Calculated properties

- AlVO4 (aluminium orthovanadate) in Cmcm: GAM volume 11 Å³/atom
- AlGa3La3 in P-1, neutral lanthanum vacancy (next to 7 Ga and 4 La), cell size N_atoms = 28: PBEsol density of states within about 0.4 eV of the Fermi level 0.699 states/eV per atom
- In3PtMg12 in P4/mmm, substitutional cadmium impurity at the indium site (site 2 of 2), 1 of 6 replaced: rMS-RPBEl density of states within about 0.4 eV of the Fermi level 0.408 states/eV per atom
- SnGa2Mn2 in P-3m1, (10-10) surface, t_film = 11.3 Å: LDA net magnetic moment 1.2 μB/atom
- In8Te3Se4S in P3m1, neutral selenium vacancy (site 4 of 4), 48 atoms per supercell, pure elements as reference: HSE06+D3(BJ) (remark: doubtful: it includes the strain energy of another functional's geometry) formation energy 3.1 eV
- beta-Sr2SiO4 in P21/c: r2SCAN+D3(BJ)-ATM formation energy -3.3 eV/atom; vs measured: formation enthalpy = -2329 kJ/mol (monoclinic)
- Fe2Si (diiron silicide) in P-3m1: PBEsol+DMFT computed band gap 0.0 eV
- ordered Sn0.5Ge1.5C in P3m1, (11-20) surface, t_film = 5.4 Å: r2SCAN+D3(BJ)+SOC density of states within about 0.2 eV of the Fermi level 0.270 states/eV per atom
- Ru4LaB4 in P42/n: HSE06 density of states within about 0.4 eV of the Fermi level 0.390 states/eV per atom
- CuRbTe3 in C2/c, (001) surface, t_film = 3.8 Å: optB88-vdW ionization energy 4.8 eV
- In3SeF7 in P3m1, ultrathin sheet, 1 ML: HSE06+D3 mean distance to the nearest neighbour 2.166 Å, height between the outermost atoms 2.862 Å, lattice constant a 6.859 Å
- Ti2Ru3RhAl2 in Pmm2: r2SCAN-L density of states within about 0.4 eV of the Fermi level 0.358 states/eV per atom
- RhIrMo2 in Pmm2, neutral molybdenum vacancy (site 2 of 2), cell size N_atoms = 32: HSE06 density of states within about 0.4 eV of the Fermi level 0.650 states/eV per atom
- ZnCdSi2As4 in I-4: r2SCAN formation energy -0.2 eV/atom
- Cu8Au in I4/mmm, (101) surface, t_film = 9.9 Å: PBEsol+D3(BJ) (remark: doubtful: it includes the strain energy of another functional's geometry) surface energy 2.7 J/m2
- δ-elemental chromium, substitutional lithium dopant (14-fold site), 1 of 32 replaced: PBEsol density of states within about 0.4 eV of the Fermi level 0.829 states/eV per atom